First-principles data

compound, symmetry, functional, net magnetization [μ_B/atom]
tetragonal GaNi8, I4/mmm, PBE, 0.38
monoclinic NaF2, P21/m, r2SCAN+rVV10, 0.00
TaCoIr, P63/mmc, r2SCAN, 0.00
MnF2, P-1, r2SCAN+U, 1.11